First-principles data

Within SevenNet-l3i5 (machine-learned potential), InAl3P2As2 in Pmm2 is found to have an atomic volume of 23.5 Å^3/atom.